Calculated properties

Formula & Space group & System & Functional & Remark & Result \\
\hline
CaZr(BO$_{3}$)$_{2}$ & R$\bar{3}$, No. 148 & - & HSE & - & net magnetic moment μ 0.00 μB per atom \\
Zr5AlPb3 & P63/mcm & - & r²SCAN & - & G 66 GPa; tensile modulus 165 GPa \\
LaMn$_{3}$Rh$_{4}$O$_{12}$ & R$\bar{3}$, No. 148 & - & HSE & - & formation energy per atom -1.66 eV/atom \\
K$_{3}$GdF$_{6}$ & P2$_{1}$/c, No. 14 & - & r²SCAN & - & D$_{calc}$ 3.42 g/cm^3; formation energy with respect to competing phases 33 meV per atom; cohesive energy (E$_{coh}$) 4.70 eV/atom \\
Co8Si & I4/mmm & (301) surface & r²SCAN & - & E$_{ads}$(H) from r2SCAN -0.664 eV; DFT-r2SCAN CO adsorption energy -1.85 eV; difference in adsorption energy (H minus CO) at the r2SCAN level 1.18 eV \\
NiGeF$_{6}$ & R$\bar{3}$, No. 148 & - & r²SCAN+U & - & formation energy per atom -2.55 eV/atom \\
(130) Zr$_{3}$AlO surface & Cmcm, No. 63 & - & r²SCAN+rVV10 & - & E$_{surf}$ 1.85 J m⁻² \\
KGd(CO$_{3}$)$_{2}$ & Pmc2$_{1}$, No. 26 & - & r²SCAN & the magnetic order is undecided & largest local moment 6.87 μB; magnetic polarization J 0.65 T; energy change from FM to the most stable non-FM ordering 0.0 meV per magnetic atom \\
GaTa$_{3}$O$_{9}$ & C2/c, No. 15 & - & HSE & - & net magnetic moment μ 0.00 μB per atom \\
(10$\bar{1}$) K$_{3}$Ca$_{2}$BiO$_{6}$ surface & C2/m, No. 12 & - & r²SCAN & - & ionisation energy 3.84 eV \\
PdSe2 & C2/c & interstitial F & the study of a defect (r²SCAN, against HSE06's band edges) & - & mid-gap defect formation energy in the most favourable chemical-potential limit 1.39 eV; midgap interstitial formation energy E$_{form}$ relative to the elemental phase -0.82 eV \\
Bi$_{4}$InTe$_{7}$ & P$\bar{3}$m1, No. 164 & - & r²SCAN+rVV10 & - & volume per atom 34.0 A^3/atom \\